Crystal; Symmetry; System; Theory; Remark; Result
sapphire (aluminum oxide); -; bismuth incorporated on the aluminum sublattice, defect charge of +2; DFT (r2SCAN); -; Bi displacement from the ideal lattice site 0.09 angstrom
pristine TiN (100) facet; -; "Cl atom (in Cl3Si; bonded to Si; one of 2 alike) of the adsorbed product of the step Si2Cl6 → SiCl3* + SiCl3* (SiCl3 = trichlorosilyl), coverage 0.86 × 10¹⁴ cm⁻²"; r2SCAN on r2SCAN+rVV10 geometries; "the product may have lower forms; a charge-transfer final state, so the main line may lie higher"; "Bader charge of Cl with the core hole (hole charge included) -0.05 e; ΔN_Bader of the adsorbate (core-hole state minus ground state, overestimates charge transfer) 0.57"
Al; Fm3̄m, cubic; sulfur interstitial at the 60-degree dislocation with a 1/2⟨110⟩ Burgers vector, slip vector 1/2⟨110⟩ on (111), line sense along ⟨110⟩, one defect per 8.5 Å of dislocation length; DFT (PBEsol); -; "shortest bond length of S at the dislocation core 2.38 angstrom; q_Löwdin(S) at the dislocation core -0.09 e; distance of the lowest-energy site from the dislocation core centre 1.4 angstrom; Voronoi excess volume of its most favourable core site before segregation 3.8 %"
Al3 Ru2; I4/mmm, tetragonal; suspended (101)-oriented film, 1.86 nm in thickness,, 31 atomic planes thick, aluminum outermost on each side, initially 0.58 Å from the aluminum plane beneath, conduction along [11̄1̄] at 300 K; PBEsol + non-self-consistent spin-orbit coupling on rescaled r2SCAN geometries; not checked against measurements; "ballistic Landauer conductance per unit width at μ − EF = -0.2 eV 5.99 G₀/nm; ballistic Landauer conductance per unit width at μ − EF = -0.1 eV 6.98 G₀/nm; ballistic Landauer conductance per unit width at μ − EF = +0.1 eV 5.54 G₀/nm; ballistic Landauer conductance per unit width at μ − EF = +0.2 eV 4.76 G₀/nm"